Calculated properties

When the Ge_Se defect (6-fold site) in Sb₂Se₂Te [R3m] (substituted fraction x = 1/14) is calculated with r2SCAN+D3(BJ), the ΔE_sub is 1.93 eV.

When the (100) surface of CoNi3Cu2 [Pmn21] (4.9 Å film) is calculated with DFT (PBEsol), the avg. NN distance rNN is 2.361 Å, the slab thickness between the outermost nuclei is 3.630 Å and the shortest interatomic contact is 2.290 Å.

When the Au_Ni defect in inverse spinel NiFe₂O₄ [Imma] (substituted fraction x = 1/4) is calculated with DFT (PBEsol) (remark: doubtful: two programs disagree under PBEsol), the ΔE_sub is 4.07 eV.

We ran DFT (PBEsol) on Ti substituting for Nb in NbAu2 [P6/mmm] (1 in 9) and found that its electronic DOS in a window of about ±0.4 eV centered on the Fermi energy is 0.353 states/eV per atom.

When the V_Ir⁰ defect in IrPt₇ [Fm-3m] (32-atom cell, Pt-rich growth conditions) is calculated with DFT (PBEsol), the E_f is 1.26 eV.

When the (10-10) facet of delafossite AgAlO₂ [R-3m] (4.2 Å slab) is calculated with r2SCAN meta-GGA, the WF is 5.56 eV.

When CaY₃Ni₈ [Cm] is calculated with r2SCAN meta-GGA, the a is 8.722 Å, the length of lattice vector b is 5.035 Å and the unit cell dimension c is 8.714 Å.

We ran HSEsol on the (110) facet of CoNi₄Al₅ [C2/m] (7.6 Å slab) (remark: doubtful: it includes the strain energy of another functional's geometry) and found that its surface energy γ is 2.21 J m-2.